Formula  Symmetry  Method  Result
Bi1 La1 Se1  P4/nmm  r²SCAN+rVV10  ε_1 at 633 nm 3.9; imaginary part of the dielectric constant at a wavelength of 633 nm 4.8
C6H8CoO4  C2/c  r²SCAN+rVV10  mean Co spin moment together with the spin it induces in its surroundings 3 μB
L21 GdAg2In  -  r²SCAN  ε_1 at 633 nm -3.7; imaginary part of the dielectric constant at a wavelength of 633 nm 11
LaErO3  Pnma  r²SCAN  La-site V_zz -15.5 ×10²¹ V/m²; (V_xx − V_yy)/V_zz at the La site 0.49; abs(C_Q) for La 77.0 MHz; La NQR frequency ν_NQR (highest line) 16.1 MHz
F11 Np1 Pu2  Ibam  r²SCAN+U  density of states at the Fermi energy 0.43 per eV per atom
Au1 C1 Ni1 Y2  P4/mmm  r²SCAN  L* 73; colour parameter a* 6; b* coordinate in CIELAB colour space -4; chroma C* 7
caustic soda  Pbcm  r²SCAN  incompressibility 44 GPa
Al4 Cr1 Pt2  R-3m  r²SCAN  nearest-neighbour Pt–Al distance 2.52 Å; nearest-neighbour Cr–Al distance 2.67 Å
Hf1 Mg3 Rh4  R-3m  r²SCAN  plasma frequency 5.32 eV; Fermi velocity v_F (rms) 6.56 ×10⁵ m/s; ρλ 11.7 ×10⁻¹⁶ Ω m²; minimum plasma frequency 5.03 eV; largest intraband plasma frequency 5.45 eV; best-axis ρλ 11.3 ×10⁻¹⁶ Ω m²
H3 Nb4 S8  P-6m2  r²SCAN+rVV10  atomic volume 16.1 Å³/atom
LiPaZrS4  Imma  r²SCAN  density of states at the Fermi level with spin-orbit coupling 0.61 per eV per atom
Cl8 Mg3 Ni1  R-3m  r²SCAN+U+rVV10  energy above the convex hull 6 meV per atom; density 2.66 g/cc